Calculated properties

[ωB97M-V/SMD//B3LYP-D4 with no outer waters] the aqueous conversion of [Ag(C10H12N2O8)(H2O)]³⁻ (roughly trigonal bipyramidal, singlet, ligand bound by 2 amine N and 2 carboxyl O) to [Ag(C10H12N2O8)]³⁻ (trigonal bipyramidal, singlet, ligand bound by 2 amine N and 3 carboxyl O), balanced by liquid water; ligand, in any protonation state: ethylenediaminetetraacetate (remark: not checked against measurements): ΔG°(25 °C) = -2.8 kJ/mol
[PBEsol (partly with r2SCAN force constants) + T-matrix] zinc-blende GaAs (F-43m), B on Ga's site, neutral (remark: not checked against measurements): lowest resonance frequency in phonon scattering from the phase shifts, including broad resonances = 3.5 THz
[RPBE//rev-vdW-DF2] surface reaction HCOOH(ads) + O(ads) → HCOO(ads) + OH(ads) on Mo(110) bearing 6.2 preadsorbed O per nm², in-plane cell area 1.12 nm² (remark: not checked against measurements): ΔrE for separately adsorbed species = -0.42 eV
[HSE06] MgO (Fm-3m), Ga on Mg's site next to a vacancy of O, charge 0, spin 1/2, about C4v symmetry, nucleus: O with 5 Mg at 2.03 to 2.11 Å and 1 Ga at 2.23 Å, 2.23 Å from the atom with the most spin, mean of 4 alike: isotropic hyperfine parameter a for ¹⁷O = -53.3 MHz, ¹⁷O dipolar hyperfine coupling T (A∥ = a_iso + 2T) = -6.47 MHz, CQ(¹⁷O) = -0.41 MHz, η = 0.43, N↑ − N↓ in the atom's Voronoi cell = 0.040 electrons, PAW-sphere s spin population of the atom = 0.006 electrons
[r2SCAN with HSE06 band edges] Ta3N5 (Cmcm), Ca on Ta's site, on the 4c site with 6 N neighbours at a mean 2.08 Å, with chemical potentials relative to the elements of -2.25 eV for Ca and -1.68 eV for Ta (remark: a lower state may be missing; not checked against measurements): defect formation energy of the -3 charge state for EF at the valence band edge = 7.55 eV, E_form (EF at midgap) = 4.14 eV
[r²SCAN] V2N (P-31m), yttrium diffusion via vacancies, at a V lattice site with a paired V vacancy, rich limits bounded by the pure elements or by spontaneously forming vacancies, no competing compounds included (remark: this method missed its lab check; diffusion in real samples may be far faster): Q with thermal equilibrium vacancies (V-rich limit) = 4.84 eV, Q with thermal equilibrium vacancies (N-rich limit) = 3.19 eV
[ωB97M(2) with measured sublimation enthalpies and rev-vdW-DF2's formation energy of the solid] reaction Ru(chd)(CO)3(g) + AlH(CH3)2(g) → RuAl(s) + 1/2 chd(g) + 1/2 C6H6(g) + 3 CO(g) + 2 CH4(g), chd: 1,3-cyclohexadiene (remark: the same calculation in ωB97M-V missed its lab check): ΔH_rxn(298 K) = -0.68 eV
[ωB97M-V//r2SCAN+rVV10] SiF4 adsorbed on fluorinated bixbyite In2O3(111), with 3.4 bridging F per nm², coverage 0.56 per nm², intact (remark: not checked against measurements; a bond of the surface opens): E_slab+ads − E_slab − E_ads,free = -1.15 eV
[HSE06+D3(BJ)//r2SCAN+rVV10] a 2-atom Ni cluster on bare rutile TiO2(110), lowest form found, unreacted with the surface (remark: the same calculation in r2SCAN+rVV10 missed its lab check; depends on the slab's thickness): average energy per atom needed to remove all atoms of the cluster from the surface to vacuum as free atoms = 2.43 eV
[LAK on r2SCAN geometries] a-In–Ga–Zn–O with cation ratio In:Ga:Zn = 1:4:1, O atom (bonded to 1 In and 2 Ga; 2.57 Å from the defect) at an O vacancy holding two H (charge +2; as one H on metal and a hydroxyl; the missing O was bonded to 3 Ga; nearest metals Ga at 1.5 Å, Zn at 2.9 Å, Ga at 3.0 Å, Ga at 3.0 Å and Ga at 3.0 Å) (remark: such values missed their lab check; a learned potential made the glass; includes a lasting rearrangement of the glass): ¹⁷O quadrupolar coupling constant C_Q = 5.10 MHz
[binary-encounter-Bethe (BEB) theory on G0W0 levels//ωB97X-D3(BJ)] gaseous GaMe2(OSiH3), name: dimethyl(siloxo)gallium (remark: this method missed its lab check): maximum of the total ionization cross section σ_ion(E) for electron collisions = 15.3 Å²
[HSE06] interstitial F in a stack of amorphous ZrO2 between TiN(001) electrodes with 5.2 more O per nm², 2.4 Å from the electrode's outer plane at interface 1, 8.6×10¹³ per cm² (remark: one site in one model; only metastable here; includes a wider rearrangement of the stack; not checked against measurements): E_f(EF,electrode) relative to molecular F2 = -1.87 eV
[PBE0-D3(BJ)//ωB97X-D3(BJ)] intermediate in the gas-phase oxidative addition of SiH4 to RuH2(PF3)3 to give RuH3(SiH3)(PF3)3, spin multiplicity 1, containing both the breaking and the forming bonds (remark: not checked against measurements): ΔH(298 K) relative to separated reactants = -128.8 kJ/mol
[r²SCAN] O_i point defect near the interface of a-HfO2 on a-InGaZnO4, on the amorphous InGaZnO4 side of interface 1 at 0.7 Å, 1 In + 1 O neighbours in the +1 state and 1 Ga + 1 In + 1 Zn in the -2 state (remark: one site in one model; one charge is only metastable; the glass itself may hold the carrier; the defect moves or rebonds away from this site; its depth differs with its charge; the same calculation in HSE06 missed its lab check): thermodynamic transition level ε(0/-1) relative to the valence band maximum of amorphous InGaZnO4 = 1.79 eV
[RPBE//rev-vdW-DF2] decomposition of SiHCl3* to SiHCl2* + Cl* over silicon-terminated tetragonal MoSi2(112) with preadsorbed oxygen (12.1 atoms/nm²), in-plane cell area 1.24 nm² (remark: the layer has a lower arrangement that the search missed; the surface itself rearranges; may include a further rebuilding of the surface; the barrier may be too low, as DFT didn't follow the whole path; it binds differently on the clean surface): ETS(covered) − ETS(clean), both relative to the gas phase = 0.74 eV
[rev-vdW-DF2 on r2SCAN+rVV10 geometries] porous organosilica glass (SiCOH) with Me/Si = 2/3 (simulation cell: Si27C18O45H54), one NO molecule, most stable site in a single supercell, center 2.9 Å from the nearest unperturbed host atom, shortest guest–host distance d(O–H) = 2.90 Å (remark: not checked against measurements; the glass is a bond-switching model; the search can miss sites where the gas takes an electron or reacts): solution energy (relative to the free gas, negative if bound) = -0.23 eV
[r2SCAN+rVV10] Mg/W co-doped zinc-blende AlN (25% Mg and 8.33% W, as fractions of cation sites), fully relaxed, single Al32Mg12W4N48 SQS (remark: not checked against measurements): a lattice parameter = 4.480 Å
[rev-vdW-DF2] CH3CHOH* → CH3CHO* + H* on Pt(111) (remark: this method missed its lab check): transition-state energy relative to the adsorbed reactant = 0.66 eV
[LDA] Sc- and Mo-codoped o-Hf0.5Zr0.5O2 (Pca2₁), Sc at 12.5% and Mo at 6.25% of the cation sublattice, fully relaxed, one Hf13Zr13Sc4Mo2O64 SQS, lowest unconstrained polarization switching pathway found for 32 f.u. (remark: not checked against measurements): ferroelectric switching energy barrier = 27.5 meV per formula unit
[DD-r2SCAN] AlN, carbon substituting for aluminum, total magnetic moment 0 μB for q = -1 and 1 μB for q = -2, metastable configuration at q = -1 (remark: it has rearranged away from the named sites; one charge is never the lowest (negative U); one vibration describes it poorly; such values missed their lab check): Huang–Rhys S of the final charge state -1 after a vertical transition at the geometry of charge state -2 = 22, accepting-mode phonon energy ħΩ for charge state -1, along the -1/-2 configuration coordinate = 68 meV, accepting-mode phonon energy ħΩ for charge state -2, along the -1/-2 configuration coordinate = 42 meV
[PBEsol on HSE06 geometries] alpha-quartz SiO2, technetium substituting for silicon, charge -1, spin 2, about C2 symmetry, nucleus: Si with 4 O at 1.57 to 1.63 Å, 3.29 Å from the atom with the most spin, mean of 2 alike (remark: the isotropic part lacks core polarization): Si-29 contact hyperfine constant = -11.0 MHz, anisotropic part b of the silicon-29 hyperfine interaction (where A∥ = a + 2b) = -0.76 MHz
[rev-vdW-DF2] CHCHCCH(O)CH2CH2CC* → CHCHCCH(O)CH2CHCC* + H* on Rh(100) (remark: this method missed its lab check): transition-state energy relative to the adsorbed reactant = 1.17 eV
[binary-encounter-Bethe (BEB) theory on G0W0 levels//ωB97X-D3(BJ)] gaseous SbCl3(PMe3), name: trichloro(trimethylphosphine)antimony (remark: not checked against measurements): total electron impact ionisation cross-section at 10 eV = 0.237 Å², total electron impact ionisation cross-section at 12 eV = 1.62 Å², total electron impact ionisation cross-section at 15 eV = 5.44 Å², total electron impact ionisation cross-section at 20 eV = 12.3 Å², total electron impact ionisation cross-section at 30 eV = 21.5 Å², total electron impact ionisation cross-section at 50 eV = 28.1 Å²
[CCSD(T)//ωB97X-D3(BJ)] gas-phase dissociative electron attachment e⁻ + AsMe2(NEt2) → AsMe2 + NEt2⁻ (remark: not checked against measurements): thermochemical reaction threshold ΔE(0 K) = 1.72 eV